First-principles data

When Lu at the Ca position (Lu(Ca)) in calcium tungsten oxide (CaWO₄) [C2/c, monoclinic] (on 1 of 4 sublattice sites) is calculated with hybrid DFT (HSE06), the substitution energy is 0.31 eV.
When a neutral Mo monovacancy (V(Mo)) (next to 1 Co, 10 Mo and 3 Ti) in intermetallic TiMo₆Co [C2/m, monoclinic] (24-atom cell, μi = μi(pure element)) is calculated with r2SCAN+rVV10 (remark: doubtful: it includes the strain energy of another functional's geometry), the ΔEf is 3.57 eV.
When a neutral Zn monovacancy (V(Zn)) in titanium zinc oxide (Ti₃ZnO) [Cmcm, orthorhombic] (30-atom cell, μi = μi(pure element)) is calculated with hybrid DFT (HSE06) (remark: doubtful: it includes the strain energy of another functional's geometry), the ΔEf is 2.28 eV.
When hafnium cobalt germanide (Hf₂Co₃Ge) [P6₃/mmc, hexagonal] is calculated with hybrid DFT (HSE06), the density of states within about 0.4 eV of the Fermi energy is 0.496 states/eV per atom.
When intermetallic W₅Mo₃ [R32, rhombohedral] is calculated with MACE-MPA-0 (machine-learned potential), the atomic volume is 16.1 Å³/atom.
When MgAg₂GeSe₄ [I-4, tetragonal] is calculated with DFT (r2SCAN), the lowest ω_opt(Γ) (< 0 if imaginary) is 20.82 cm-1.
When a neutral O monovacancy (V(O)) in potassium scandium ruthenium oxide (K₂ScRuO₆) [Fm-3m, cubic] (40-atom cell, μi = μi(pure element)) is calculated with DFT (r2SCAN) (remark: doubtful), the ΔEf is 1.64 eV.
We ran DFT (r2SCAN) on a slab model of the (11-20) surface of intermetallic Rh₂CoAl (approximately 8 Å thick, with Ga on the outermost Al sites) and found that its calculated band gap is 0.00 eV.